When the band of the symmetric N-C stretch of CH3 bonded to N (mixed with the rock of CH3 bonded to N; one mode per cell) at the reacting site after the step O-H* + SiMe3(NMe2) → O-SiMe2(NMe2)* + CH4 on amorphous SiO2 with 4.1 OH per nm² (1.5 nm² cell) is calculated with r²SCAN+rVV10 (remark: not checked against measurements; one small patch, and a learned potential made the glass; noisy force constants; the product may have lower forms), the I$_{IR}$ per cell (E ⊥ surface) is 0.7 km/mol.
We ran GGA-PBEsol on the band of the Si-H stretch of SiH bonded to three Si (one mode per cell) at the reacting site after the step SiH3CH3(g) → SiH2CH3* + H* (at neighbouring atoms of two dimers in one row (bare Si and bare Ge)) on clean Si(001)-(2×1) surface (cell area 2.4 nm²) (remark: not checked against measurements; the product may have lower forms) and found that its I$_{IR}$ per cell (E ⊥ surface) is 9.0 km/mol.